Simulation summary

r2SCAN meta-GGA gives In3PAs2 in I-4m2 a hole effective mass m_h* harmonically averaged over directions of 0.076 m0.

mBEEF predicts that TaAu₂Cu in P4/mmm has an average DOS within approximately ±0.2 eV of the Fermi level of 0.466 states/eV per atom and a ⟨v_F⟩ of 6.888 10⁵ m/s.

MACE-MPA-0 (machine-learned potential) gives Mg2ZrPbO6 in R3 a lowest optical phonon frequency at Γ (imaginary shown as negative) of 145.4 1/cm.

r2SCAN meta-GGA predicts that Pr₂Fe₂O₃Se₂ in I4/mmm (-1.5% isotropic strain within the (001) plane) has a net magnetization of 1.3 μ_B/atom.

vdW-DF2 gives Mg₂RuPdZn in Imm2 an average DOS within approximately ±0.2 eV of the Fermi level of 0.304 states/eV per atom.

GGA-PBEsol gives TiCoNiZn in F4̄3m a lowest optical phonon frequency at Γ (imaginary shown as negative) of 190.8 1/cm.

r2SCAN+rVV10 gives In₂B₄PSb₅ in P3m1 (+1.5% isotropic strain within the (0001) plane) (remark: doubtful) an E(ε) − E(0) of 5.196 meV/atom.

r2SCAN meta-GGA predicts that La₄AsS₇ in P4̄m2 has a lowest optical phonon frequency at Γ (imaginary shown as negative) of 50.03 1/cm.

rev-vdW-DF2 predicts that Sn₃SiS₄Se₄ in P2/m has a formation energy from the elements of -0.4 eV/atom.

HSE06 hybrid DFT predicts that SrAsP₂ in P1̄ has a calculated E_g of 1.1 eV.

MACE-MPA-0 (machine-learned potential) predicts that Ba₅YO₆ in C2/m (remark: without LO-TO splitting) has a highest Γ-point phonon frequency of 331 1/cm.

GGA-PBEsol predicts that Mn₂AlIn in P4/mmm has an average volume per atom of 15 A^3/atom.

r2SCAN meta-GGA gives Ba₂Zn₂In in C2/c a formation energy from the elements of -0.3 eV/atom.

r2SCAN+rVV10 predicts that BaCoC2O6 in R-3m (spins alternating (0001) planes) (remark: doubtful: it includes the strain energy of another functional's geometry) has an energy relative to the ferromagnetically initialized state of 0.56 meV per Co atom.

MS2 predicts that Cu4Pb2SeSTe4 in Cm has an average DOS within approximately ±0.4 eV of the Fermi level of 0.538 states/eV per atom.

r2SCAN meta-GGA gives Zr₃HfO₈ in Pmm2 (under +1.5% shear between [100] and [010]) a conduction-band effective mass of 0.86 m0.

DFT-LDA gives TaCd in Cmme an average volume per atom of 18 A^3/atom.

LDA (VWN) predicts that Rh₈Co in I4/mmm (under 8 GPa) has a net magnetization of 0.1 μ_B/atom.

r2SCAN meta-GGA gives CdCuZn₂O₄ in P2/m (under 4 GPa) a calculated E_g of 0.0 eV.

r2SCAN meta-GGA gives NiTe₂ in Cmcm (remark: doubtful: it includes the strain energy of another functional's geometry) a formation energy from the elements of -0.2 eV/atom. Experiment gives NiTe2 (P-3m1) a formation enthalpy of -21 kcal/mol (298 K).

rev-vdW-DF2 predicts that W₂VS₄Se₂ in P3m1 (magnetic moments reversed on every other (0001) plane) has a net magnetization of 0.0 μ_B/atom.

LAK predicts that TiWNi2Si2 in P21/m has an average DOS within approximately ±0.4 eV of the Fermi level of 0.580 states/eV per atom.

HSE06+D3(BJ) gives Sn₄Ta₄TeSe₃ in I4mm an average volume per atom of 21 A^3/atom.

optB88-vdW gives SnMo₂Se₄Te₂ in Cm an average DOS within approximately ±0.2 eV of the Fermi level of 0.331 states/eV per atom.

r2SCAN meta-GGA predicts that Pb₄CdS₂Te₃ in Cm has a hole effective mass m_h* harmonically averaged over directions of 0.254 m0.

GGA-PBEsol gives Re₃Fe₃Ga₂ in Pmmm a calculated E_g of 0.0 eV.

GGA-PBEsol gives Cd₄Zn₂S₃Te₃ in Cm (+1% isotropic strain within the (001) plane) an average volume per atom of 27 A^3/atom.

r2SCAN+D4 gives C₁₄H₈S₆ in P2₁/c (under 4 GPa) a hole effective mass m_h* harmonically averaged over directions of 1.674 m0.

PET-MAD-S 1.6 (machine-learned potential) predicts that BaGe₂Te₃ in P3̄m1 has a K_0 of 41 GPa.

SOGGA11 predicts that YSc2InN4 in Cm has an average volume per atom of 13 A^3/atom.

PET-OMat-S (machine-learned potential) gives Mn₂Pd₈Ga in C2/m (remark: not the ground state) a modulus of rigidity (Hill average) of 42.52 GPa, an aggregate Young's modulus Y (VRH) of 115.8 GPa, a Poisson's ratio (Voigt–Reuss–Hill average) of 0.362, a longitudinal sound velocity v_l (polycrystalline) of 4.374 km/s, a shear sound speed (polycrystalline) of 2.035 km/s and a Debye temperature (elastic) of 275.7 K.

MS-PBEl predicts that NpCo2 in Fd-3m has an average DOS within approximately ±0.2 eV of the Fermi level of 1.748 states/eV per atom, a spin polarisation of the electronic states near the Fermi level of 54.59 % and a highest spin moment of any atom of 2.343 μ_B. In experiments on NpCo2 (Fd-3m), the ordered moment is 0.5 μB (Laves phase, polycrystal, for Np, 5 K, field-induced ferromagnetic state above 25 kOe, neutron diffraction).